PbGeO4 in Cmmm, neutral missing oxygen atom (3-fold site), 24-atom supercell, referenced to the pure elements by SevenNet-l3i5+D3(BJ) (machine-learned potential) => formation energy 1.91 eV
orthorhombic magnesium silicon nitride, neutral missing silicon atom, 32-atom supercell, referenced to the pure elements by MACE-MPA-0 (machine-learned potential) => formation energy 12.00 eV
GeSiO4 in P-421m, neutral missing oxygen atom (next to 2 Ge and 1 Si), 24-atom supercell, referenced to the pure elements by PBE (remark: doubtful: it includes the strain energy of another functional's geometry) => formation energy 4.07 eV
TeSe in P2, neutral Se-on-Te antisite (next to 1 Se and 1 Te), 24-atom cell, Se-rich by LDA => formation energy 0.03 eV
WMo3S6Se2 in Cm, neutral S vacancy (site 2 of 6), 24-atom cell, from the pure elements by SevenNet-0 (machine-learned potential) (remark: doubtful: it includes the strain energy of another functional's geometry) => formation energy 2.80 eV
Al4PAs3 in Pmm2, neutral missing aluminum atom (next to 4 As), (001) biaxial strain ε = -2.4%, 32-atom cell, relative to the pure elements by PBEsol => formation energy 3.68 eV
2H-molybdenum diselenide in P63/mmc, neutral missing molybdenum atom, 24-atom cell, Mo-rich growth conditions by SevenNet-0+D3(BJ) (machine-learned potential) => formation energy 3.71 eV
Ba2LaCu2TaO8 in P4/mmm, neutral antisite lanthanum on the barium sublattice, 28-atom supercell, referenced to the pure elements by PBE => formation energy -1.63 eV
InGaN2 in P3m1, neutral Ga interstitial, 48-atom cell, from the pure elements by MACE-MPA-0 (machine-learned potential) => formation energy 3.74 eV
Ge3Si11 in R3m, neutral missing silicon atom (site 5 of 11), 42-atom cell, Si-rich growth conditions by MACE-MPA-0 (machine-learned potential) => formation energy 2.53 eV
orthorhombic lithium gallium sulfide, neutral missing sulfur atom (site 1 of 2), 32-atom supercell, referenced to the pure elements by PBEsol+D3(BJ) (remark: doubtful: it includes the strain energy of another functional's geometry) => formation energy 3.18 eV
HfNbN2 in Pmma, neutral missing niobium atom, 32-atom supercell, referenced to the pure elements by r2SCAN+SOC (remark: doubtful: it includes the strain energy of another functional's geometry) => formation energy 1.75 eV
Ge5Si in P63mc, neutral missing germanium atom (site 1 of 5), 36-atom cell, Ge-rich growth conditions by r2SCAN (remark: doubtful: it includes the strain energy of another functional's geometry) => formation energy 3.20 eV
hexagonal-diamond Ge in P63/mmc, neutral Ge vacancy, 48-atom cell, from the pure elements by PBEsol => formation energy 2.17 eV; vs observed: Ge (Fd-3m): vacancy formation energy 192.9 kJ/mol
Ga5P2As3 in I-4m2, neutral missing arsenic atom (site 1 of 2), 30-atom supercell, referenced to the pure elements by PBE+D3 (remark: doubtful: it includes the strain energy of another functional's geometry) => formation energy 3.29 eV
Hf3ZrN4 in P4/mmm, neutral antisite zirconium on the hafnium sublattice (site 2 of 2), 32-atom supercell, referenced to the pure elements by PET-OMat-S (machine-learned potential) => formation energy -0.04 eV
Hf3ZrO8 in P-42m, neutral hafnium self-interstitial, 24-atom supercell, referenced to the pure elements by PBE (remark: doubtful) => formation energy 4.03 eV
ZrSnHf2Si4O16 in Immm, neutral Hf-on-Si antisite (site 2 of 2), 24-atom cell, from the pure elements by PBE (remark: doubtful) => formation energy -2.44 eV
ScAuGe in P63mc, neutral missing gold atom, 36-atom supercell, referenced to the pure elements by PET-OMAD-S (machine-learned potential) => formation energy 1.24 eV
InGa4AlN6 in Cm, neutral missing gallium atom (site 2 of 4), 36-atom supercell, referenced to the pure elements by PET-OMat-S (machine-learned potential) => formation energy 7.12 eV
SrCu2O3 in Cmmm, neutral missing oxygen atom (6-fold site), 36-atom supercell, referenced to the pure elements by PBEsol => formation energy 3.19 eV
hafnium trialuminide in C2/m, neutral missing aluminum atom (site 1 of 3), 32-atom cell, Al-rich growth conditions by r2SCAN => formation energy 1.70 eV
Ni2GeSi in P21/m, neutral antisite nickel on the germanium sublattice, 32-atom supercell, referenced to the pure elements by r2SCAN (remark: doubtful: it includes the strain energy of another functional's geometry) => formation energy 1.34 eV
Mo2AlC MAX phase in P63/mmc, neutral missing aluminum atom, 32-atom supercell, referenced to the pure elements by PBE => formation energy 2.32 eV